Relaxed structures from a DFT study of Mg on Ga's site next to Si on Ga's site in Ga2O3 (C2/m); at a 6-fold site of Ga and a 4-fold site of Ga

They can include metastable forms, forms that only their symmetry keeps from distorting, and reference structures, such as a clean host or a free molecule. Many lattices were held, and may come from another functional. Learned potentials proposed many of the starting structures, and made any amorphous part.

A supercell with the defect (30 Ga, 1 Mg, 48 O and 1 Si atoms), relaxed in r2SCAN:
80
Lattice="-7.5171 -1.5199 5.6388 -6.1283 7.5996 -0.0022 -4.7395 -7.5996 -5.6432" pbc="T T T"
O -8.847 -3.048 -5.314
Ga -6.957 -6.088 -4.602
Ga -6.941 -3.046 -4.619
O -5.045 -6.069 -4.257
O -11.177 -1.528 -4.247
Ga -4.062 -4.543 -3.983
Ga -10.16 -3.035 -3.983
Ga -10.196 0.001 -3.986
O -7.309 -1.515 -3.451
O -7.342 -7.59 -3.404
O -7.296 -4.545 -3.444
O -9.7 -6.09 -2.197
O -9.679 -3.037 -2.21
O -3.549 -1.549 -2.228
O -9.702 -0.003 -2.217
O -9.725 3.057 -2.213
Ga -6.825 -4.53 -1.673
Ga -12.95 -3.037 -1.661
Ga -6.847 -1.47 -1.678
Si -6.841 1.519 -1.693
Ga -12.971 0.012 -1.643
O -11.955 -4.566 -1.404
O -5.851 -2.991 -1.375
O -11.967 -1.509 -1.358
O -5.969 0.164 -1.446
O -11.973 1.535 -1.371
O -5.938 2.879 -1.436
Ga -10.05 -4.558 -1.053
Ga -3.928 -3 -1.061
Ga -10.052 -1.516 -1.052
Ga -10.052 1.529 -1.079
Ga -10.075 -7.607 -1.037
Mg -3.925 0.02 -1.038
O -8.056 1.537 -0.559
O -8.165 -4.559 -0.361
O -14.3 -3.038 -0.366
O -8.157 -1.511 -0.351
O -14.299 -0.004 -0.3
O -1.992 -0.003 -0.287
O -8.156 4.54 -0.35
O -10.216 -3.034 0.343
O -10.175 0.03 0.337
O -10.19 2.999 0.343
O -10.215 -6.094 0.372
O -4.097 -1.569 0.371
O -16.348 -1.507 0.374
O -4.087 1.586 0.368
Ga -8.328 -3.053 1.047
Ga -14.452 -1.532 1.041
Ga -14.458 1.525 1.039
Ga -8.318 3.084 1.04
Ga -8.357 6.106 1.045
Ga -8.307 -0.042 1.056
O -12.556 -4.543 1.335
O -6.397 -0.011 1.34
O -6.415 3.046 1.348
O -6.42 -3.059 1.376
O -12.546 -1.503 1.378
O -12.56 1.508 1.357
Ga -11.546 3.02 1.64
Ga -11.545 -3.036 1.67
Ga -5.411 -1.541 1.67
Ga -11.519 0.011 1.661
Ga -5.414 1.524 1.659
O -8.623 1.522 2.134
O -8.687 -4.58 2.2
O -8.679 -1.541 2.212
O -8.702 4.567 2.215
O -14.798 0.009 2.355
O -11.004 0.058 3.395
O -11.128 3.015 3.431
O -11.094 6.072 3.453
Ga -8.219 1.51 3.941
Ga -8.248 -1.549 4.006
Ga -14.367 3 3.971
O -7.234 -0.016 4.243
O -13.365 4.516 4.267
Ga -11.412 1.475 4.582
Ga -11.454 4.542 4.589
O -9.53 1.539 5.269

A supercell with the defect (30 Ga, 1 Mg, 48 O and 1 Si atoms), relaxed in HSE06:
80
Lattice="-7.5171 -1.5199 5.6388 -6.1283 7.5996 -0.0022 -4.7395 -7.5996 -5.6432" pbc="T T T"
O -8.842 -3.048 -5.305
Ga -6.95 -6.089 -4.598
Ga -6.937 -3.047 -4.616
O -5.036 -6.07 -4.26
O -11.167 -1.525 -4.252
Ga -4.064 -4.543 -3.985
Ga -10.164 -3.034 -3.986
Ga -10.195 0.002 -3.986
O -7.289 -1.515 -3.451
O -7.318 -7.59 -3.401
O -7.271 -4.545 -3.441
O -9.725 -6.09 -2.202
O -9.702 -3.034 -2.212
O -3.571 -1.552 -2.233
O -9.727 -0.001 -2.215
O -9.751 3.058 -2.213
Ga -6.819 -4.528 -1.67
Ga -12.945 -3.036 -1.658
Ga -6.848 -1.469 -1.676
Si -6.843 1.519 -1.697
Ga -6.85 4.516 -1.667
Ga -12.963 0.014 -1.641
O -11.959 -4.564 -1.399
O -5.859 -2.987 -1.369
O -11.972 -1.508 -1.353
O -5.979 0.163 -1.446
O -11.979 1.538 -1.366
O -5.945 2.879 -1.436
Ga -10.052 -4.557 -1.058
Ga -3.93 -2.997 -1.064
Ga -10.056 -1.515 -1.051
Ga -10.056 1.531 -1.079
Ga -10.076 -7.608 -1.041
Mg -3.924 0.022 -1.039
O -8.061 1.538 -0.571
O -8.169 -4.557 -0.371
O -14.302 -3.038 -0.376
O -8.162 -1.509 -0.357
O -8.159 4.536 -0.359
O -14.3 -0.004 -0.31
O -1.986 -0.003 -0.291
O -10.174 0.03 0.348
O -10.213 -6.094 0.379
O -10.214 -3.034 0.352
O -4.091 -1.575 0.384
O -16.345 -1.507 0.381
O -4.081 1.591 0.379
O -10.188 2.995 0.357
Ga -14.449 -1.535 1.037
Ga -14.457 1.527 1.035
Ga -8.316 3.087 1.046
Ga -8.351 6.108 1.047
Ga -8.327 -3.053 1.05
Ga -8.306 -0.046 1.064
O -12.55 -4.544 1.331
O -6.392 -0.013 1.337
O -12.56 1.508 1.349
O -6.41 3.048 1.345
O -6.416 -3.061 1.372
O -12.543 -1.503 1.374
Ga -11.553 3.019 1.639
Ga -11.552 -3.036 1.667
Ga -5.416 -1.544 1.667
Ga -11.528 0.012 1.659
Ga -5.421 1.524 1.653
O -8.598 1.521 2.137
O -8.668 -4.581 2.2
O -8.657 -1.544 2.218
O -8.676 4.569 2.218
O -14.787 0.009 2.351
O -11.025 0.064 3.389
O -11.15 3.013 3.429
O -11.119 6.068 3.451
Ga -8.208 1.511 3.945
Ga -8.237 -1.55 4.012
O -7.237 -0.016 4.25
O -13.371 4.511 4.27
Ga -11.407 1.473 4.581
Ga -11.457 4.537 4.586
O -9.527 1.541 5.26

A supercell with the defect (30 Ga, 1 Mg, 48 O and 1 Si atoms), relaxed in PBEsol:
80
Lattice="-7.5171 -1.5199 5.6388 -6.1283 7.5996 -0.0022 -4.7395 -7.5996 -5.6432" pbc="T T T"
O -8.846 -3.048 -5.315
Ga -6.954 -6.088 -4.599
Ga -6.94 -3.046 -4.616
O -5.041 -6.07 -4.256
O -11.173 -1.527 -4.245
Ga -4.061 -4.544 -3.981
Ga -10.159 -3.036 -3.982
Ga -10.193 0.001 -3.984
O -7.316 -1.515 -3.453
O -7.349 -7.591 -3.406
O -7.302 -4.545 -3.444
O -9.694 -6.089 -2.197
O -9.673 -3.035 -2.21
O -3.538 -1.554 -2.229
O -9.695 -0.002 -2.216
O -9.717 3.054 -2.212
Ga -6.826 -4.528 -1.674
Ga -12.949 -3.037 -1.663
Ga -6.852 -1.472 -1.68
Si -6.846 1.518 -1.694
Ga -12.97 0.013 -1.647
O -11.957 -4.565 -1.404
O -5.854 -2.99 -1.377
O -11.97 -1.508 -1.358
O -5.968 0.156 -1.447
O -11.977 1.537 -1.373
O -5.937 2.885 -1.436
Ga -10.051 -4.557 -1.055
Ga -3.928 -3.002 -1.063
Ga -10.055 -1.515 -1.053
Ga -10.058 1.529 -1.08
Ga -10.076 -7.606 -1.04
Mg -3.926 0.019 -1.039
O -8.062 1.537 -0.547
O -8.165 -4.557 -0.36
O -14.299 -3.038 -0.366
O -8.159 -1.51 -0.349
O -14.298 -0.004 -0.301
O -1.988 -0.003 -0.286
O -8.155 4.54 -0.348
O -10.217 -3.034 0.342
O -10.178 0.03 0.337
O -10.192 3 0.343
O -10.215 -6.094 0.371
O -4.095 -1.571 0.372
O -16.347 -1.508 0.371
O -4.087 1.586 0.369
Ga -14.448 -1.534 1.04
Ga -14.457 1.527 1.037
Ga -8.317 3.083 1.045
Ga -8.354 6.105 1.047
Ga -8.328 -3.051 1.051
Ga -8.306 -0.04 1.06
O -12.554 -4.544 1.335
O -6.394 -0.01 1.34
O -6.412 3.046 1.35
O -6.419 -3.057 1.377
O -12.542 -1.504 1.381
O -12.559 1.509 1.354
Ga -11.549 3.022 1.641
Ga -11.545 -3.038 1.673
Ga -5.41 -1.541 1.67
Ga -11.521 0.013 1.663
Ga -5.413 1.525 1.661
O -8.63 1.522 2.137
O -8.693 -4.58 2.199
O -8.686 -1.54 2.214
O -8.707 4.567 2.216
O -14.805 0.009 2.345
O -10.998 0.06 3.394
O -11.122 3.016 3.43
O -11.089 6.072 3.453
Ga -8.216 1.511 3.942
Ga -8.245 -1.548 4.006
Ga -14.37 3.001 3.969
O -7.234 -0.016 4.241
O -13.367 4.515 4.264
Ga -11.411 1.477 4.579
Ga -11.455 4.542 4.585
O -9.528 1.538 5.27

A supercell with the defect (30 Ga, 1 Mg, 48 O and 1 Si atoms), relaxed in RPBE:
80
Lattice="-7.5171 -1.5199 5.6388 -6.1283 7.5996 -0.0022 -4.7395 -7.5996 -5.6432" pbc="T T T"
O -8.86 -3.052 -5.33
Ga -6.968 -6.088 -4.595
Ga -6.952 -3.045 -4.608
O -5.054 -6.069 -4.241
O -11.186 -1.531 -4.23
Ga -4.059 -4.543 -3.98
Ga -10.154 -3.037 -3.978
Ga -10.194 -0.001 -3.986
O -7.398 -7.591 -3.4
O -7.356 -4.545 -3.438
O -7.364 -1.514 -3.444
O -9.646 -6.09 -2.2
O -9.627 -3.037 -2.215
O -3.49 -1.543 -2.228
O -9.65 -0.002 -2.226
O -9.666 3.055 -2.222
Ga -6.834 -4.527 -1.678
Ga -12.956 -3.037 -1.667
Ga -6.85 -1.467 -1.681
Si -6.84 1.516 -1.689
Ga -12.979 0.014 -1.649
O -5.948 0.163 -1.452
O -11.951 -4.568 -1.418
O -5.844 -2.989 -1.393
O -11.965 -1.507 -1.371
O -11.972 1.538 -1.385
O -5.927 2.88 -1.444
Ga -10.044 -4.558 -1.06
Ga -3.917 -3 -1.073
Ga -10.046 -1.516 -1.063
Ga -10.048 1.528 -1.093
Ga -10.07 -7.607 -1.046
Mg -3.92 0.019 -1.043
O -8.042 1.532 -0.534
O -14.29 -3.038 -0.353
O -8.154 -4.558 -0.347
O -8.146 -1.511 -0.342
O -14.29 -0.004 -0.287
O -1.989 -0.003 -0.281
O -8.144 4.544 -0.336
O -10.227 -3.036 0.33
O -10.187 0.031 0.322
O -10.199 3.004 0.324
O -10.224 -6.096 0.362
O -4.111 -1.557 0.351
O -16.358 -1.508 0.362
O -4.1 1.574 0.352
Ga -14.462 1.525 1.049
Ga -8.325 3.081 1.05
Ga -8.334 -3.051 1.056
Ga -14.456 -1.533 1.052
Ga -8.313 -0.035 1.06
Ga -8.369 6.105 1.053
O -12.562 -4.541 1.351
O -6.424 -3.057 1.388
O -12.547 -1.505 1.394
O -6.403 -0.008 1.355
O -12.56 1.508 1.373
O -6.42 3.044 1.364
Ga -11.537 3.023 1.64
Ga -11.535 -3.037 1.68
Ga -5.404 -1.539 1.673
Ga -11.51 0.009 1.671
Ga -5.405 1.523 1.665
O -8.68 1.525 2.14
O -8.737 -4.58 2.206
O -8.734 -1.538 2.212
O -8.762 4.566 2.22
O -14.834 0.007 2.364
O -10.95 0.049 3.394
O -11.07 3.016 3.422
O -11.04 6.074 3.447
Ga -8.228 1.509 3.939
Ga -8.26 -1.549 3.998
Ga -14.373 3.001 3.968
O -7.231 -0.018 4.228
O -13.361 4.518 4.251
Ga -11.407 1.474 4.569
Ga -11.446 4.543 4.577
O -9.521 1.537 5.285
